First-principles data

When interstitial H at the metastable form of the coincidence interface of RuAl(110) with O-terminated α-quartz SiO2(0001) (most stable site, one solute atom per 1.26 nm², matched at 10:6 surface cells, rotated by 0°, SiO2 strained by 1.1% and -1%) is calculated with r²SCAN (remark: an idealized interface, with no sites tried inside the SiO2; the partner has distorted; the clean interface may be only metastable; may not be fully relaxed; the host has moments that may be an artifact; the interface was relaxed in a higher electronic state), the shortest H-Ru distance from the solute is 1.66 Å, the shortest H-Al distance from the solute is 1.89 Å, the Bader charge of the H solute is -0.41 e and the Voronoi volume of the H solute is 16.6 Å³. When H at the [1$\bar{2}$10](10$\bar{1}$2) STGB in hcp Ru (tilt axis [1$\bar{2}$10], boundary plane (10$\bar{1}$2)) (most stable site, one solute atom per 0.69 nm²) is calculated with r²SCAN, the shortest H-Ru distance from the solute is 1.91 Å, the Bader charge of the H solute is -0.23 e and the Voronoi volume of the H solute is 8.1 Å³.